First-principles data

When hexagonal KNaCrF6 (space group P63mc) is calculated with r2SCAN meta-GGA, the net magnetic moment μ is 0.22 μ_B/atom. We ran GGA-PBEsol on RhCoCuNi (space group C2) and found that its net magnetic moment μ is 0.80 μ_B/atom. We ran PBE+U on monoclinic FeMn<sub>2</sub>F<sub>10</sub> (space group Pc) and found that its net magnetic moment μ is 0.92 μ_B/atom. When monoclinic Mg<sub>2</sub>Mn<sub>3</sub>O<sub>8</sub> (space group C2/m) is calculated with GGA-PBEsol, the net magnetic moment μ is 0.69 μ_B/atom.